First-principles data

r2SCAN gives intermetallic Ni₆Zn₅Al [P2/m] an imaginary part of the interband dielectric function at 0.5 eV of 23, an imaginary part of the interband dielectric function at 0.75 eV of 20, an imaginary part of the interband dielectric function at 1 eV of 19, an imaginary part of the interband dielectric function at 1.25 eV of 19, an imaginary part of the interband dielectric function at 1.5 eV of 19 and an imaginary part of the interband dielectric function at 2 eV of 13.

r2SCAN predicts that the scandium nickel silicide Sc₂Ni₁₂Si₇ [P3̄] has an imaginary part of the interband dielectric function at 3 eV of 11 and an imaginary part of the interband dielectric function at 5 eV of 8.7.

r2SCAN predicts that intermetallic YMg₂Al₉ [R3̄m] has an imaginary part of the interband dielectric function at 3 eV of 14 and an imaginary part of the interband dielectric function at 5 eV of 3.1.

r2SCAN predicts that ThRhP [P63/mmc] has an imaginary part of the interband dielectric function at 0.5 eV of 4.0, an imaginary part of the interband dielectric function at 0.75 eV of 10, an imaginary part of the interband dielectric function at 1 eV of 41, an imaginary part of the interband dielectric function at 1.25 eV of 18, an imaginary part of the interband dielectric function at 1.5 eV of 15 and an imaginary part of the interband dielectric function at 2 eV of 10.